DFT results

r2SCAN+rVV10 predicts that C17H10F5FeNO [P21] has a per-atom electron population of the occupied C(2p) states of 2.6, a normalized first moment of the occupied C 2p projected density of states about the VBM of -5.86 eV, a per-atom electron population of the occupied O(2p) states of 4.6, a normalized first moment of the occupied O 2p projected density of states about the VBM of -5.88 eV, a per-atom electron population of the occupied F(2p) states of 5.0 and a normalized first moment of the occupied F 2p projected density of states about the VBM of -7.40 eV.
r2SCAN meta-GGA gives Er2OS2 [P21/c] a per-atom electron population of the occupied Er(5d) states of 1.6, a normalized first moment of the occupied Er 5d projected density of states about the VBM of -3.37 eV, a per-atom electron population of the occupied O(2p) states of 4.9, a normalized first moment of the occupied O 2p projected density of states about the VBM of -3.28 eV, a per-atom electron population of the occupied S(3p) states of 4.8 and a normalized first moment of the occupied S 3p projected density of states about the VBM of -1.83 eV.
r2SCAN+rVV10 predicts that BaCuAs [P63/mmc] has a per-atom electron population of the occupied As(4p) states of 4.7 and an arsenic 4p band centre (filled states only, Fermi level at zero) of -2.71 eV.
r2SCAN meta-GGA predicts that LaIr2PdAl4 [R-3m] has a per-atom electron population of the occupied Pd(4d) states of 9.3, a palladium 4d band centre (filled states only, Fermi level at zero) of -4.65 eV, a per-atom electron population of the occupied Al(3p) states of 2.1 and an aluminum 3p band centre (filled states only, Fermi level at zero) of -3.93 eV.
r2SCAN meta-GGA gives TaVC2 [R-3m] a per-atom electron population of the occupied Ta(5d) states of 3.7, a per-atom electron population of the occupied V(3d) states of 3.7, a vanadium 3d band centre (filled states only, Fermi level at zero) of -3.35 eV, a per-atom electron population of the occupied C(2p) states of 3.4 and a carbon 2p band centre (filled states only, Fermi level at zero) of -4.58 eV.
r2SCAN meta-GGA gives LaPd6Ga4 [P-6m2] a per-atom electron population of the occupied La(5d) states of 2.0, a lanthanum 5d band centre (filled states only, Fermi level at zero) of -2.71 eV, a per-atom electron population of the occupied La(4f) states of 0.2, a lanthanum 4f band centre (filled states only, Fermi level at zero) of -2.15 eV, a per-atom electron population of the occupied Pd(4d) states of 9.3 and a palladium 4d band centre (filled states only, Fermi level at zero) of -3.35 eV.
r2SCAN+rVV10 gives C13H14ClNO7S [P-1] a per-atom electron population of the occupied N(2p) states of 3.9, a normalized first moment of the occupied N 2p projected density of states about the VBM of -3.32 eV, a per-atom electron population of the occupied S(3p) states of 1.6, a normalized first moment of the occupied S 3p projected density of states about the VBM of -6.89 eV, a per-atom electron population of the occupied Cl(3p) states of 5.1 and a normalized first moment of the occupied Cl 3p projected density of states about the VBM of -2.60 eV.
r2SCAN meta-GGA predicts that Sc12Co5Bi [Immm] has a per-atom electron population of the occupied Sc(3d) states of 1.9, a scandium 3d band centre (filled states only, Fermi level at zero) of -1.48 eV, a per-atom electron population of the occupied Co(3d) states of 8.0, a cobalt 3d band centre (filled states only, Fermi level at zero) of -1.91 eV, a per-atom electron population of the occupied Bi(6s) states of 1.7 and a bismuth 6s band centre (filled states only, Fermi level at zero) of -11.70 eV.
r2SCAN meta-GGA gives Nb2NiS5 [C2/m] a per-atom electron population of the occupied Ni(3d) states of 8.7, a nickel 3d band centre (filled states only, Fermi level at zero) of -1.82 eV, a per-atom electron population of the occupied Nb(4d) states of 4.0, a per-atom electron population of the occupied S(3p) states of 4.4 and a sulfur 3p band centre (filled states only, Fermi level at zero) of -3.50 eV.
r2SCAN meta-GGA gives Ti3Mo3Sb2 [R32] a per-atom electron population of the occupied Ti(3d) states of 3.0, a titanium 3d band centre (filled states only, Fermi level at zero) of -1.70 eV, a per-atom electron population of the occupied Mo(4d) states of 5.5, a molybdenum 4d band centre (filled states only, Fermi level at zero) of -2.08 eV, a per-atom electron population of the occupied Sb(5s) states of 1.4 and an antimony 5s band centre (filled states only, Fermi level at zero) of -10.83 eV.
r2SCAN meta-GGA gives Sr2Rh3As2 [C2/m] a per-atom electron population of the occupied Rh(4d) states of 8.6, a rhodium 4d band centre (filled states only, Fermi level at zero) of -2.18 eV, a per-atom electron population of the occupied As(4s) states of 1.6, an arsenic 4s band centre (filled states only, Fermi level at zero) of -11.72 eV, a per-atom electron population of the occupied As(4p) states of 3.8 and an arsenic 4p band centre (filled states only, Fermi level at zero) of -3.92 eV.
r2SCAN meta-GGA gives ThV4O12 [I41/acd] a per-atom electron population of the occupied O(2p) states of 4.7 and a normalized first moment of the occupied O 2p projected density of states about the VBM of -1.94 eV.
r2SCAN meta-GGA gives RbPrCr2O8 [P-3m1] a per-atom electron population of the occupied O(2p) states of 4.7 and a normalized first moment of the occupied O 2p projected density of states about the VBM of -1.75 eV.
r2SCAN meta-GGA gives MoB3 [R-3m] a per-atom electron population of the occupied Mo(4d) states of 4.9, a molybdenum 4d band centre (filled states only, Fermi level at zero) of -4.31 eV, a per-atom electron population of the occupied B(2p) states of 2.4 and a boron 2p band centre (filled states only, Fermi level at zero) of -5.15 eV.
r2SCAN+U gives CsPuF4 [Pnma] a per-atom electron population of the occupied Cs(5p) states of 5.9, a normalized first moment of the occupied Cs 5p projected density of states about the VBM of -8.61 eV, a per-atom electron population of the occupied Pu(6d) states of 0.9, a normalized first moment of the occupied Pu 6d projected density of states about the VBM of -6.06 eV, a per-atom electron population of the occupied Pu(5f) states of 5.1 and a normalized first moment of the occupied Pu 5f projected density of states about the VBM of -0.91 eV.
r2SCAN+rVV10 predicts that CsYAs2S7 [C2] has a per-atom electron population of the occupied S(3p) states of 4.6 and a normalized first moment of the occupied S 3p projected density of states about the VBM of -1.75 eV.
r2SCAN meta-GGA gives BaPt5Si12 [C2/m] a per-atom electron population of the occupied Ba(5p) states of 5.9, a barium 5p band centre (filled states only, Fermi level at zero) of -13.47 eV, a per-atom electron population of the occupied Pt(5d) states of 8.9, a platinum 5d band centre (filled states only, Fermi level at zero) of -4.88 eV, a per-atom electron population of the occupied Si(3p) states of 2.8 and a silicon 3p band centre (filled states only, Fermi level at zero) of -4.31 eV.
r2SCAN meta-GGA predicts that La2Mg4RuPt [Amm2] has a per-atom electron population of the occupied Pt(5d) states of 9.2 and a platinum 5d band centre (filled states only, Fermi level at zero) of -3.47 eV.
r2SCAN meta-GGA predicts that Ir2Cu2Zn3 [P-1] has a per-atom electron population of the occupied Ir(5d) states of 8.4, an iridium 5d band centre (filled states only, Fermi level at zero) of -2.86 eV, a per-atom electron population of the occupied Cu(3d) states of 9.8, a copper 3d band centre (filled states only, Fermi level at zero) of -3.13 eV, a per-atom electron population of the occupied Zn(3d) states of 10 and a zinc 3d band centre (filled states only, Fermi level at zero) of -7.55 eV.
r2SCAN meta-GGA predicts that Mg4IrPt3 [P4/mmm] has a per-atom electron population of the occupied Ir(5d) states of 8.6, an iridium 5d band centre (filled states only, Fermi level at zero) of -2.15 eV, a per-atom electron population of the occupied Pt(5d) states of 9.4 and a platinum 5d band centre (filled states only, Fermi level at zero) of -3.36 eV.
r2SCAN meta-GGA predicts that Hf3Pd4As4 [Pm] has a per-atom electron population of the occupied As(4p) states of 3.7 and an arsenic 4p band centre (filled states only, Fermi level at zero) of -4.23 eV.
r2SCAN+U predicts that CrSO4·3H2O [Cc] has a per-atom electron population of the occupied Cr(3d) states of 4.4, a normalized first moment of the occupied Cr 3d projected density of states about the VBM of -1.60 eV, a per-atom electron population of the occupied H(1s) states of 0.4, a normalized first moment of the occupied H 1s projected density of states about the VBM of -9.73 eV, a per-atom electron population of the occupied S(3p) states of 1.2 and a normalized first moment of the occupied S 3p projected density of states about the VBM of -8.53 eV.
r2SCAN+rVV10 gives C7H4CuNS2 [I-4] a per-atom electron population of the occupied N(2p) states of 3.7, a normalized first moment of the occupied N 2p projected density of states about the VBM of -5.96 eV, a per-atom electron population of the occupied H(1s) states of 0.7, a normalized first moment of the occupied H 1s projected density of states about the VBM of -6.82 eV, a per-atom electron population of the occupied Cu(3d) states of 9.7 and a normalized first moment of the occupied Cu 3d projected density of states about the VBM of -1.63 eV.
r2SCAN meta-GGA predicts that SrIrZnGa2 [P4/mmm] has a per-atom electron population of the occupied Ga(4p) states of 2.4 and a gallium 4p band centre (filled states only, Fermi level at zero) of -3.23 eV.
r2SCAN+U predicts that MoO(PO4) [Pnma] has a per-atom electron population of the occupied Mo(4d) states of 3.5, a normalized first moment of the occupied Mo 4d projected density of states about the VBM of -4.87 eV, a per-atom electron population of the occupied P(3p) states of 1.0, a normalized first moment of the occupied P 3p projected density of states about the VBM of -6.31 eV, a per-atom electron population of the occupied O(2p) states of 4.9 and a normalized first moment of the occupied O 2p projected density of states about the VBM of -4.07 eV.
r2SCAN meta-GGA predicts that ScNiGaN [P4/nmm] has a per-atom electron population of the occupied Sc(3d) states of 1.5, a scandium 3d band centre (filled states only, Fermi level at zero) of -3.77 eV, a per-atom electron population of the occupied Ni(3d) states of 8.9, a nickel 3d band centre (filled states only, Fermi level at zero) of -1.88 eV, a per-atom electron population of the occupied Ga(4s) states of 1.2 and a gallium 4s band centre (filled states only, Fermi level at zero) of -7.14 eV.
r2SCAN meta-GGA gives Sc2Ir6P [Fm-3m] a per-atom electron population of the occupied Sc(3d) states of 1.8, a scandium 3d band centre (filled states only, Fermi level at zero) of -2.84 eV, a per-atom electron population of the occupied Ir(5d) states of 8.0, an iridium 5d band centre (filled states only, Fermi level at zero) of -3.37 eV, a per-atom electron population of the occupied P(3p) states of 3.4 and a phosphorus 3p band centre (filled states only, Fermi level at zero) of -6.97 eV.
r2SCAN meta-GGA gives Cu3Au3Al2 [Pmmm] a per-atom electron population of the occupied Cu(3d) states of 9.8, a copper 3d band centre (filled states only, Fermi level at zero) of -3.04 eV, a per-atom electron population of the occupied Au(5d) states of 9.7, a gold 5d band centre (filled states only, Fermi level at zero) of -5.60 eV, a per-atom electron population of the occupied Al(3p) states of 2.6 and an aluminum 3p band centre (filled states only, Fermi level at zero) of -4.44 eV.
r2SCAN meta-GGA predicts that KCd4P3 [R-3m] has a per-atom electron population of the occupied K(3p) states of 6.0, a normalized first moment of the occupied K 3p projected density of states about the VBM of -14.40 eV, a per-atom electron population of the occupied Cd(4d) states of 10, a normalized first moment of the occupied Cd 4d projected density of states about the VBM of -8.88 eV, a per-atom electron population of the occupied P(3p) states of 4.7 and a normalized first moment of the occupied P 3p projected density of states about the VBM of -2.38 eV.
r2SCAN+rVV10 predicts that Cs3LaPu2Se6 [C2/m] has a per-atom electron population of the occupied Cs(5p) states of 6.0, a normalized first moment of the occupied Cs 5p projected density of states about the VBM of -9.01 eV, a per-atom electron population of the occupied La(5d) states of 1.7, a per-atom electron population of the occupied La(4f) states of 0.2, a normalized first moment of the occupied La 4f projected density of states about the VBM of -1.66 eV and a per-atom electron population of the occupied Pu(6d) states of 2.0.
r2SCAN meta-GGA predicts that PuCu2 [Imma] has a per-atom electron population of the occupied Pu(6d) states of 2.7, a plutonium 6d band centre (filled states only, Fermi level at zero) of -2.70 eV, a per-atom electron population of the occupied Pu(5f) states of 5.4, a plutonium 5f band centre (filled states only, Fermi level at zero) of -1.01 eV, a per-atom electron population of the occupied Cu(3d) states of 9.7 and a copper 3d band centre (filled states only, Fermi level at zero) of -3.25 eV.
r2SCAN meta-GGA gives LuCuS2 [Pnma] a per-atom electron population of the occupied Lu(5d) states of 1.9, a per-atom electron population of the occupied Lu(4f) states of 14, a normalized first moment of the occupied Lu 4f projected density of states about the VBM of -4.68 eV, a per-atom electron population of the occupied Cu(3d) states of 9.7, a normalized first moment of the occupied Cu 3d projected density of states about the VBM of -1.87 eV and a per-atom electron population of the occupied S(3p) states of 4.8.